DFT results

| crystal | space group | method | compression modulus [GPa] | lab value |
|---|---|---|---|---|
| alpha-GeTe | - | DFT-LDA | 49 | bulk modulus 49.9 GPa |
| SiSn | P6_3mc | DFT-LDA | 65 | - |